Computed values

## ordered Ge0.125Si0.875(111) surface (P-43m)
DFT (r2SCAN) results
remark: may be polar
surface formation energy: 1.6 J/m²

## NbSiZr(001) surface (I4/mmm)
DFT (PBEsol) results
surface formation energy: 2.1 J/m²

## AsKLi2(001) surface (Pmmn)
r2SCAN+rVV10 results
surface formation energy: 0.5 J/m²

## BaLaO(001) surface (P4/nmm)
r2SCAN+rVV10 results
surface formation energy: 0.5 J/m²

## Sr2Ta2O7 (C2/m), (111) surface
DFT (r2SCAN) results
surface formation energy: 0.8 J/m²

## B12CaNd(100) surface (Fm-3m)
DFT (r2SCAN) results
surface formation energy: 2.6 J/m²

## Hf3Ir (I-42m), (100) surface
DFT (r2SCAN) results
surface formation energy: 2.0 J/m²

## BiO4Sc(011) surface (P21212)
DFT (r2SCAN) results
surface formation energy: 1.1 J/m²

## Er4O4S3(001) surface (Amm2)
r2SCAN+rVV10 results
surface formation energy: 1.3 J/m²

## Ni2Si2Tb(103) surface (I4/mmm), no spin
DFT (r2SCAN) results
surface formation energy: 1.6 J/m²

## Mo2NbW3(130) surface (Imma)
DFT (r2SCAN) results
surface formation energy: 3.4 J/m²

## NiSe7Ta2(100) surface (C2/m), no spin
r2SCAN+rVV10 results
surface formation energy: 0.2 J/m²

## Ba2BiNbO6(11-20) surface (R-3)
r2SCAN+rVV10 results
remark: may be polar
surface formation energy: 1.3 J/m²

## MnSn4 (I4/mmm), (110) surface
r2SCAN+rVV10 results
surface formation energy: 0.8 J/m²

## Ba4Ir3NdO12(100) surface (C2/m)
DFT (r2SCAN) results
surface formation energy: 0.9 J/m²

## SrAlSi (P-6m2), (11-22) surface
DFT (r2SCAN) results
surface formation energy: 0.8 J/m²

## Dy11In9Ni4(110) surface (Cmmm), no spin
DFT (r2SCAN) results
surface formation energy: 1.1 J/m²

## BaO6Ta2(120) surface (Pbam)
DFT (r2SCAN) results
surface formation energy: 1.0 J/m²

## Ti8Rh7Al15 (Imm2), (011) surface
DFT (r2SCAN) results
surface formation energy: 2.1 J/m²

## Co2Fe5(11-20) surface (R-3m)
r2SCAN+rVV10 results
surface formation energy: 3.0 J/m²

## In4SbTe3(001) surface (I4/mmm)
r2SCAN+rVV10 results
surface formation energy: 0.4 J/m²

## RbSb2Se4(001) surface (P-1)
r2SCAN+rVV10 results
surface formation energy: 0.3 J/m²

## Ag3Cl7Pb2(111) surface (Cmc21)
r2SCAN+rVV10 results
surface formation energy: 0.3 J/m²

## AlN3Ti4(10-11) surface (P63/mmc)
DFT (r2SCAN) results
surface formation energy: 2.1 J/m²

## Ag2CdS3SeSn(111) surface (Cm)
r2SCAN+rVV10 results
surface formation energy: 0.5 J/m²

## HfOZr(101) surface (P21/c)
DFT (r2SCAN) results
surface formation energy: 2.1 J/m²

## CuAu-type CuGaTe2(001) surface
DFT (r2SCAN) results
remark: may be polar
surface formation energy: 0.9 J/m²

## Mn3Si2Se6 (P-31c), (10-13) surface
DFT (r2SCAN) results
remark: perhaps lowered by a distortion
surface formation energy: 0.5 J/m²

## Mg3Se2Te(10-1) surface (C2/c)
DFT (r2SCAN) results
surface formation energy: 0.3 J/m²

## Fe7Ni5(001) surface (P4/mmm)
DFT (r2SCAN) results
surface formation energy: 2.4 J/m²

## NbNiO4(332) surface (I41md)
DFT (r2SCAN) results
remark: may be polar
surface formation energy: 1.4 J/m²

## ordered Zr0.25Ti0.75C(010) surface (Cmmm)
DFT (r2SCAN) results
surface formation energy: 1.7 J/m²